| crystal | case | theory | remark | interface distance d from the film's terminal cations to the electrode's first atomic layer [Å] | first-layer buckling of the electrode [Å] | areal charge density σ of the nearer electrode half from Bader analysis [e/nm²] | mean Bader charge q$_{Bader}$ of the film's outermost N [e] | greatest out-of-plane protrusion of the film's N atoms past its interfacial cation layer [Å] |
|---|---|---|---|---|---|---|---|---|
| wurtzite AlN(0001) slab between two HfN(110) contacts held at equal potential | 8 cation planes thick, rock-salt HfN strained to fit the film, abrupt single-domain model, at the interface that the polarization points away from | r2SCAN+rVV10 | not checked against measurements | 2.77 | 0.61 | 4.76 | -2.24 | 0.84 |